According to DFT (PBEsol), Si self-diffusion in bulk diamond-cubic Si (charge state q = 0) (remark: not checked against measurements) has a migration barrier of the Si self-interstitial of 0.31 eV.